Crystal & Space group & Functional & Bulk modulus K [GPa] \\
\hline
copper selenophosphate & I-42m & r2SCAN & 72 \\